Calculations on monoclinic Cu₃Ag₃Sn₂In₂ (Pm) with PET-OMat-S (machine-learned potential) yield a B_0 of 70 GPa.
With GGA-PBEsol, we obtain for rutile VO₂ (-1.2% uniaxial strain along [110]) a net magnetic moment μ of 0.33 Bohr magnetons per atom.